Simulation summary

formula	system	theory	remark	principal ⁶⁹Ga hyperfine value (smallest in size) [MHz]	principal ⁶⁹Ga hyperfine value (middle in size) [MHz]	principal ⁶⁹Ga hyperfine value (largest in size) [MHz]
GaN (gallium nitride)	Be–vacancy complex (Be_Ga–v_Ga), charge -1, spin 3/2, about C1 symmetry, nucleus: Ga with 4 N at 1.93 to 1.96 Å, 4.75 Å from the atom with the most spin	hybrid DFT (HSE06)	the isotropic part lacks core polarization	-31.9	-32.8	-33.4